Simulation summary

[r2SCAN] Ni5PtSe8 (F-43m): unscreened plasma frequency = 3.24 eV, RMS Fermi velocity = 3.97 ×10⁵ m/s, ρ_0λ product = 20.7 ×10⁻¹⁶ Ω m², transport spin polarization P_t = 23 %
[r2SCAN] La4RhPt2 (C2/m): unscreened plasma frequency = 3.11 eV, RMS Fermi velocity = 3.78 ×10⁵ m/s, ρ_0λ product = 20.3 ×10⁻¹⁶ Ω m², smallest intraband plasma frequency = 2.94 eV, ω_p,max = 3.33 eV, figure of merit ρλ along the optimal transport axis = 17.7 ×10⁻¹⁶ Ω m²
[r2SCAN] CaGa7 (C2/m): unscreened plasma frequency = 5.91 eV, RMS Fermi velocity = 9.66 ×10⁵ m/s, ρ_0λ product = 14.5 ×10⁻¹⁶ Ω m², smallest intraband plasma frequency = 5.07 eV, ω_p,max = 7.19 eV, figure of merit ρλ along the optimal transport axis = 10.4 ×10⁻¹⁶ Ω m²
[r2SCAN] beta1-Cu3Al (Fm-3m): unscreened plasma frequency = 9.25 eV, RMS Fermi velocity = 12.5 ×10⁵ m/s, ρ_0λ product = 7.19 ×10⁻¹⁶ Ω m²
[r2SCAN] Y4Rh7Si6 (Im-3m): unscreened plasma frequency = 2.59 eV, RMS Fermi velocity = 2.77 ×10⁵ m/s, ρ_0λ product = 21.7 ×10⁻¹⁶ Ω m²
[r2SCAN] Sr2Pd6SnP (R-3m): unscreened plasma frequency = 3.04 eV, RMS Fermi velocity = 3.99 ×10⁵ m/s, ρ_0λ product = 23.6 ×10⁻¹⁶ Ω m², smallest intraband plasma frequency = 2.46 eV, ω_p,max = 3.29 eV, figure of merit ρλ along the optimal transport axis = 20.8 ×10⁻¹⁶ Ω m²
[r2SCAN+rVV10] Ba2SrAs (R3m): unscreened plasma frequency = 0.95 eV, RMS Fermi velocity = 2.24 ×10⁵ m/s, ρ_0λ product = 132 ×10⁻¹⁶ Ω m², smallest intraband plasma frequency = 0.79 eV, ω_p,max = 1.02 eV, figure of merit ρλ along the optimal transport axis = 114 ×10⁻¹⁶ Ω m²
[r2SCAN] CoIr2 (Pnma): unscreened plasma frequency = 2.74 eV, RMS Fermi velocity = 1.94 ×10⁵ m/s, ρ_0λ product = 14.0 ×10⁻¹⁶ Ω m², smallest intraband plasma frequency = 2.46 eV, ω_p,max = 3.10 eV, figure of merit ρλ along the optimal transport axis = 11.3 ×10⁻¹⁶ Ω m²
[r2SCAN] Sc6Cu2Au (Immm): unscreened plasma frequency = 1.82 eV, RMS Fermi velocity = 1.82 ×10⁵ m/s, ρ_0λ product = 29.7 ×10⁻¹⁶ Ω m², smallest intraband plasma frequency = 1.66 eV, ω_p,max = 1.94 eV, figure of merit ρλ along the optimal transport axis = 25.5 ×10⁻¹⁶ Ω m²
[r2SCAN] YPd7As2 (I4/mmm): unscreened plasma frequency = 3.84 eV, RMS Fermi velocity = 4.48 ×10⁵ m/s, ρ_0λ product = 17.3 ×10⁻¹⁶ Ω m², smallest intraband plasma frequency = 3.33 eV, ω_p,max = 4.08 eV, figure of merit ρλ along the optimal transport axis = 14.8 ×10⁻¹⁶ Ω m²
[r2SCAN] CaLaRhCu (Amm2): unscreened plasma frequency = 3.69 eV, RMS Fermi velocity = 4.48 ×10⁵ m/s, ρ_0λ product = 17.0 ×10⁻¹⁶ Ω m², smallest intraband plasma frequency = 3.58 eV, ω_p,max = 3.75 eV, figure of merit ρλ along the optimal transport axis = 16.5 ×10⁻¹⁶ Ω m²
[r2SCAN] Ba3Cu2Ga9 (Immm): unscreened plasma frequency = 3.26 eV, RMS Fermi velocity = 5.12 ×10⁵ m/s, ρ_0λ product = 26.5 ×10⁻¹⁶ Ω m², smallest intraband plasma frequency = 2.87 eV, ω_p,max = 3.91 eV, figure of merit ρλ along the optimal transport axis = 19.6 ×10⁻¹⁶ Ω m²